Computed values

a Si dangling bond (backed by two O and one Si) with added OH near the interface of SiO2 on Si0.75Ge0.25(110) strained to Si, 1.4 Å into the amorphous SiO2 from interface 1 / HISS (remark: one site in one model; shallow levels aren't counted; a lower structure may be missing) / charge state stable throughout the band gap of Si0.75Ge0.25 0.00 e